Formula  System  Method  Remark  ¹⁷O quadrupole coupling C_Q (eQV_zz/h) [MHz]
amorphous InGaZnO4 generated with a cooling rate of 270 K/ps  O atom (bonded to 3 Ga and 1 Zn at 1.89 to 2.12 Å), defect-free, melt-quenched sample 8  HSE06 on r²SCAN geometries  such values missed their lab check; a learned potential made the glass  3.17